Calculated properties

Ba2HfTiO6 (P4mm) | DFT-r2SCAN | optical dielectric constant 4.77 | lowest optical phonon frequency at Γ 93 cm^-1 | ω_max(Γ) with LO–TO splitting 761 cm^-1 | average polar-mode frequency ⟨ω⟩ 168 cm^-1
In2C3N6 (No. 12) | DFT-r2SCAN | optical dielectric constant 3.81 | lowest optical phonon frequency at Γ 115 cm^-1 | ω_max(Γ) with LO–TO splitting 2258 cm^-1
LuCsS2 (No. 194) | DFT-r2SCAN | optical dielectric constant 4.71 | lowest optical phonon frequency 35 cm^-1 | phonon ω_max 291 cm^-1
PdNaCsP2 (No. 63) | DFT-r2SCAN | optical dielectric constant 7.53
SnTi2BaO6 (No. 160) | DFT-r2SCAN | optical dielectric constant 6.04 | lowest optical phonon frequency at Γ 63 cm^-1 | ω_max(Γ) with LO–TO splitting 809 cm^-1 | average polar-mode frequency ⟨ω⟩ 73 cm^-1
Mo2AlLiO8 (No. 3) | DFT-r2SCAN | optical dielectric constant 4.93 | lowest optical phonon frequency at Γ 119 cm^-1 | ω_max(Γ) with LO–TO splitting 931 cm^-1 | ω_min of the polar optical modes 119 cm^-1 | zero-frequency birefringence 1.45
Zn2CdPBr3 (No. 6) | DFT-r2SCAN | optical dielectric constant 4.61
AuNaSe (No. 67) | DFT-r2SCAN | optical dielectric constant 5.35
RbLuO2 (I-42d) | DFT-r2SCAN | optical dielectric constant 2.96 | lowest optical phonon frequency at Γ 63 cm^-1 | ω_max(Γ) with LO–TO splitting 695 cm^-1
K2LaYO4 (C2/m) | DFT-r2SCAN | optical dielectric constant 3.41 | lowest optical phonon frequency at Γ 98 cm^-1 | ω_max(Γ) with LO–TO splitting 519 cm^-1 | ω_min of the polar optical modes 190 cm^-1 | zero-frequency birefringence 1.39
CeBiO3(IO3) (Pca21) | DFT-r2SCAN | optical dielectric constant 6.05
CsVTeO6 (Ima2) | DFT-r2SCAN | optical dielectric constant 4.60 | lowest optical phonon frequency 56 cm^-1 | ω_max(Γ) with LO–TO splitting 1002 cm^-1 | maximum principal refractive index n_max 2.21 | maximum principal value of the vanadium Born effective charge tensor 7.71 e